Simulation summary

1. SnAuBa in P6$_{3}$/mmc, +0.75% equibiaxial strain in (11-20): DFT (r2SCAN) volume 32.3 Å³/atom